Simulation summary

chalcopyrite AgGaS2 [I-42d]
functional: SOGGA11
theoretical Eg: 1.22 eV
experimental value: band gap = 2.55 eV (chalcopyrite)